Calculated properties

crystal, system, functional, remark, nearest Rh neighbor distance of the S solute [angstrom], nearest N neighbor distance of the S solute [angstrom], q_Bader of the S solute [e], atomic volume of the S solute (Voronoi) [Å^3]
S segregant at the N-terminated Rh(111)/TiN(111) coincidence interface, "energetically preferred site, 1.00 nm² of interface per solute atom, 16:13 surface cells matched at 13.9°, mismatch strain of -0.4% and -0.4% taken up by TiN", DFT (r2SCAN), "an idealized interface, with no sites tried inside the TiN", 2.32, 2.85, -0.30, 12.7